Computed values

BaFeO3 (Pm-3m, cubic), +0.75% shear strain between [001] and [110]
functional: WC
density of states within about 0.2 eV of the Fermi level: 0.215 states/eV per atom
spin polarisation near the Fermi level: -14.83 %
largest spin moment on one atom: 2.918 μB
energy relative to the unstrained cell: 0.263 meV/atom
shear stress: 0.938 GPa

Al2STe (R-3m, rhombohedral)
functional: DFT (r2SCAN)
density: 4.237 g/cm³
mean distance to the nearest neighbour: 2.711 Å
lattice constant a: 3.930 Å
lattice constant c: 18.77 Å
mean distance from the Al site to its 6 nearest neighbours: 2.760 Å

BiLiSe3 (R-3c, rhombohedral)
functional: DFT (PBEsol)
volume: 24.1 Å³/atom

BInN2 (P3m1, trigonal)
functional: DFT (PBEsol)
hole mass (harmonic mean over directions): 0.376 m_e

Al2BaO6Sn (R32, rhombohedral)
functional: MACE-MPA-0 (machine-learned potential)
lowest optical phonon at the zone centre (negative if imaginary): -209.9 cm⁻¹

W2S3Te, sheet
functional: hybrid DFT (HSE06)
theoretical smallest direct gap: 2.060 eV

Cd4S2SeTe (Pm, monoclinic)
functional: revTPSS
remark: doubtful: it includes the strain energy of another functional's geometry
energy of formation: -0.40 eV/atom

SiC (carborundum) (P6_3/mmc, hexagonal)
functional: non-SCC DFTB (tight binding)
energy relative to the P63mc structure: 1116 meV/atom

Au2BrCl (Amm2, orthorhombic)
functional: DFT (PBE)
remark: doubtful: it relaxed to a cell whose proportions differ from the given one's by over 8%
volume: 23.3 Å³/atom

MgZnGa4O8 (F-43m)
functional: DFT (PBEsol)
remark: doubtful
hole mass (harmonic mean over directions): 2.325 m_e

TiVSi4 (Amm2), +1.2% biaxial strain in the (010) plane
functional: DFT (PBEsol)
density of states within about 0.2 eV of the Fermi level: 0.506 states/eV per atom
energy relative to the unstrained cell: 3.024 meV/atom
mean in-plane stress, positive in tension: 3.062 GPa

As6B3Ga2Sc (P3m1, trigonal)
functional: PBE+D2
theoretical band gap: 0.00 eV

C15 Mo2Zr (Fd-3m, cubic)
functional: vdW-DF-cx
density of states within about 0.2 eV of the Fermi level: 0.549 states/eV per atom

AlB3N4 (Imm2), at 4 GPa
functional: PBEsol+D3(BJ)
mean electron mass: 0.50 m_e

Li3NbS2Te2 (Cmm2, orthorhombic)
functional: DFT (PBEsol)
remark: doubtful
mean electron mass: 1.73 m_e

lithium niobate-type FeO3Ti
functional: WC
remark: doubtful: it includes the strain energy of another functional's geometry
energy of formation: -2.25 eV/atom
measured: FeO3Ti (ilmenite, R-3): formation enthalpy = -1231.9 kJ/mol (298 K, internally consistent dataset, optimised value)

Mn2Sn3Sr2Zn (I4mm, tetragonal)
functional: SevenNet-0 (machine-learned potential)
lowest optical phonon at the zone centre (negative if imaginary): 32.56 cm⁻¹

NaCoV2O6 (C2/m)
functional: PBE+U
lattice constant a: 4.939 Å
lattice constant b: 8.920 Å
lattice constant c: 6.061 Å
β of the conventional cell: 108.0 °

KNbO3 (Pm)
functional: HSE06@PBE
theoretical smallest direct gap: 4.631 eV

BInP2 (P-4m2, tetragonal)
functional: DFT (PBE)
lowest optical phonon at the zone centre (negative if imaginary): 112.0 cm⁻¹

CdMgTe3Zn (P3m1, trigonal)
functional: DFT (r2SCAN)
volume: 32.5 Å³/atom

ZrTiSeS3O2, sheet, +2% biaxial strain in its plane
functional: DFT (PBEsol)
mean distance to the nearest neighbour: 2.066 Å
height between the outermost atoms: 6.011 Å
shortest distance from O to its first shell of neighbours: 1.728 Å
longest distance from O to its first shell of neighbours: 1.855 Å

BiO2 (I41/amd)
functional: DFT (PBEsol)
energy of formation: -0.95 eV/atom

Ru (ruthenium metal) (Im-3m, cubic)
functional: DFT (LDA)
density of states within about 0.2 eV of the Fermi level: 1.845 states/eV per atom
mean Fermi velocity: 3.889 10⁵ m/s